Simulation summary

crystal & symmetry & functional & width of hyperbolic range [eV] & mean interband ε2 from 800 to 2500 nm \\
\hline
Ru5Rh & Cm & DFT (r2SCAN) & 0.00 & 56 \\
BiZr6Mg & Amm2 & DFT (r2SCAN) & 0.00 & 52 \\
Ca2Au3GaAl4 & P-4m2 & DFT (r2SCAN) & 0.00 & 31 \\
Ca2Ag3InGa4 & P-4m2 & DFT (r2SCAN) & 0.00 & 32 \\
LaYMg2 & P4/mmm & DFT (r2SCAN) & 0.00 & 35 \\
Y3La4CaSe8 & R-3m & r2SCAN+rVV10 & 0.00 & 5.7 \\
Ga5Zn2Mg4 & P2/m & DFT (r2SCAN) & 0.00 & 68 \\
Cu2RhZr3 & Cmmm & DFT (r2SCAN) & 0.00 & 49 \\
Zn5Pd & Pmmn & DFT (r2SCAN) & 0.00 & 31 \\
Mg2Ag8Zn & Imm2 & DFT (r2SCAN) & 0.00 & 30 \\
Au3Sr2Ge & Pmm2 & DFT (r2SCAN) & 0.33 & 20 \\
RbP & Pnma & r2SCAN+rVV10 & 1.13 & 1.4 \\
Ag2Ga3Sn & Cmcm & DFT (r2SCAN) & 0.00 & 90 \\
AlPd3Mg3 & R-3m & DFT (r2SCAN) & 0.00 & 45 \\
Sn4ZnCu3Sr2 & P-4m2 & DFT (r2SCAN) & 0.00 & 22 \\
GaRhYCa & Amm2 & DFT (r2SCAN) & 0.00 & 40 \\
Ir5Zr & Cmmm & DFT (r2SCAN) & 0.00 & 61 \\
CaBe2Ge2-type Ir2YSi2 & - & DFT (r2SCAN) & 0.00 & 31 \\
Au2NiTa & P4mm & DFT (r2SCAN) & 0.00 & 45 \\
Sn4Ag4Ca3 & Immm & DFT (r2SCAN) & 0.31 & 16 \\
Y4Mg5 & I4/mmm & DFT (r2SCAN) & 0.00 & 45 \\
Zn6RuLa2 & C2/m & DFT (r2SCAN) & 0.00 & 42 \\
GaNi2Fe2 & R-3m & DFT (r2SCAN) & 0.00 & 22 \\
ordered Hf0.5Zr0.5Pd & P4/mmm & DFT (r2SCAN) & 0.00 & 27 \\